DFT results

GaS in P63mc | HSE06@PBE | calculated band-gap energy 2.22 eV; vs expt.: GaS (phase not stated): band gap = 2.5 eV (indirect, bulk)
RuCo3NiSi10 in Cm, at 12 GPa | r2SCAN+rVV10 | calculated band-gap energy 0.00 eV
TlAlSb<sub>2</sub> in P-4m2, no. 115, on the lattice of InAlSb2 | GGA-PBE | polycrystalline shear modulus in the Voigt-Reuss-Hill approximation 19.57 GPa | VRH Young's modulus 51.32 GPa | C<sub>11</sub> 74.74 GPa | C<sub>12</sub> 26.78 GPa | C<sub>13</sub> 36.11 GPa | C<sub>33</sub> 60.75 GPa
SiGe in P2<sub>1</sub>, no. 4 | GGA-PBEsol (remark: doubtful: it includes the strain energy of another functional's geometry) | ΔE<sub>f</sub> 0.01 eV/atom
MgZn<sub>3</sub>S<sub>4</sub> in Pmm2, no. 25 | LAK | ΔE<sub>f</sub> -1.26 eV/atom
hexagonal BN | GGA-PBEsol | calculated band-gap energy 3.46 eV; vs expt.: band gap = 6.0 eV (hexagonal (α-BN), approximate)
GaAlP<sub>2</sub> in P3m1, no. 156, -1.5% uniaxial strain along [11-20] | MS2 | CBM effective mass 0.38 mₑ
Ba<sub>2</sub>SrHf<sub>3</sub>O<sub>9</sub> in Cmmm, no. 65 | MACE-MPA-0+D3(BJ) (machine-learned potential) | volume 14.4 Å3/atom
half-Heusler TiNiSi | PET-OMat-S (machine-learned potential) | polycrystalline P-wave velocity 7.089 km s⁻¹ | transverse elastic wave velocity in the polycrystal 4.181 km s⁻¹ | Debye temperature from elastic constants 566.2 K
Sc3AlIn2N6 in P31m, on the lattice of Ga3AlIn2N6 | GGA-PBEsol | calculated lowest direct band-gap energy E<sub>dir</sub> 2.350 eV
PbHfO<sub>2</sub>S in P4/mmm, no. 123, at 10 GPa | GGA-PBE (remark: doubtful) | directional harmonic mean hole mass ⟨1/m<sub>h</sub>*⟩⁻¹ 0.282 mₑ
Y<sub>2</sub>TaNbO<sub>8</sub> in C2, no. 5, +2.25% biaxial strain in the (010) plane, other dimensions held | GGA-PBE | average nearest-neighbor distance 1.979 Å | minimum first-shell coordination distance d<sub>min</sub> of Nb 1.853 Å | maximum first-shell bond length around niobium 1.941 Å
cubic RbGeBr3 in Pm-3m | TPSS | ΔE<sub>f</sub> -1.17 eV/atom
Ti<sub>2</sub>Sn<sub>2</sub>S<sub>5</sub>Te<sub>3</sub> in Pm, no. 6 | DFT-LDA | DOS within ~0.4 eV of E<sub>F</sub> 0.373 states/eV per atom
cubic perovskite PbTiO<sub>3</sub>, started as Pm-3m | HSE | calculated lowest direct band-gap energy E<sub>dir</sub> 2.737 eV
Pb<sub>2</sub>TiSiO<sub>6</sub> in Fm-3m, no. 225 | GGA-PBEsol | volume 11.0 Å3/atom
alpha-GeSe in Pnma | rev-vdW-DF2 | E − E(R3m) 14.06 meV atom⁻¹
Ga<sub>2</sub>PSb in P4/mmm, no. 123 | DFT-LDA | volume 19.7 Å3/atom
GeSi<sub>4</sub> in Cm, no. 8, +1% biaxial strain in the (100) plane | Tersoff (force field) | volume 20.8 Å3/atom
magnesium nickel iron oxide (MgNiFe4O8) in R3m, rhombohedral, -2.4% (0001) biaxial strain | LDA+U (remark: not the ground state) | largest on-site spin moment 4.188 μ_B
LaScAl<sub>2</sub>O<sub>6</sub> in I-42m, no. 121 | GGA-PBEsol | lowest optical phonon frequency at Γ (imaginary shown as negative) -209.2 cm-1
In<sub>2</sub>SeS, free-standing 2D crystal | CHGNet 0.3.0 (machine-learned potential) (remark: without LO-TO splitting) | highest phonon wavenumber at q = 0 (without LO–TO splitting) 195 cm-1
FeCl<sub>3</sub> in Pm-3m, no. 221, at 2 GPa | GGA-PBE | total magnetic moment per atom 0.00 Bohr magnetons per atom
CsCl-type YRh, -2.25% uniaxial strain along [001] | PET-OMAD-S (machine-learned potential) | strain-induced change in total energy 2.254 meV atom⁻¹ | uniaxial tensile stress (negative in compression) -1.754 GPa